Calculated properties

Crystal & System & Theory & Remark & Arrhenius activation energy of molecular desorption at 400 °C [eV] & log10 A (s⁻¹), molecular desorption, 400 °C & log10 k_des (k_des in s⁻¹) for desorption of the intact molecule at 250 °C & log10 k_des (k_des in s⁻¹) for desorption of the intact molecule at 400 °C & log10 k_des (k_des in s⁻¹) for desorption of the intact molecule at 550 °C \\
\hline
amorphous Si3N4 film surface with NH2 and NH site densities of 4.3 and 4.3 nm⁻², respectively & MoCl5 adsorbed on a full inhibitor layer of pivalic acid (bound by tBuCOOH + NH2* → C5H9O2* + NH3; 3.4 per nm²), less one molecule per cell,, 1.16 nm² cell & transition-state theory on r2SCAN+rVV10 & not checked against measurements; one patch of a glass that a learned potential made; the slab has a lower form; with estimated vibrations & 1.09 & 19.1 & 8.5 & 10.9 & 12.4 \\